NiSi thermal ALD (Ni(acac)2 → Si₂H₆) on Ni/Si-terminated NiSi(111), doses: 10 Pa for 2 s then 100 Pa for 10 s, with 5 s purges, acac: acetylacetonate / a mean-field microkinetic model on optB88-vdW//rev-vdW-DF2 (worse than guessing on published processes) (remark: this model missed its lab check; growth from the precursor alone may be false; the model has no sink for the precursor's carbon, so any that stays limits growth; saturation is unsure, as dense layers rebuild the surface; no growth of NiSi, with solid C favoured; that may be false, as this functional puts deposition too far uphill; not yet steady) / net Ni growth per cycle (300 °C) 0.00 atoms/nm² / net Si growth per cycle (300 °C) 0.00 atoms/nm²
thermal ALD of NiSi2 on Si-terminated NiSi2(111) from Ni(CH2CHCH2)Cp, then SiH4, then H2, doses: 10 Pa for 2 s then 100 Pa for 10 s then 100 Pa for 10 s, with 5 s purges / a mean-field microkinetic model on r2SCAN+rVV10//rev-vdW-DF2 (worse than guessing on published processes) (remark: this model missed its lab check; growth from the precursor alone may be false; the model has no sink for the precursor's carbon, so any that stays limits growth; self-limited growth) / net Ni growth per cycle (400 °C) 7.8 atoms/nm² / net Si growth per cycle (400 °C) 16 atoms/nm²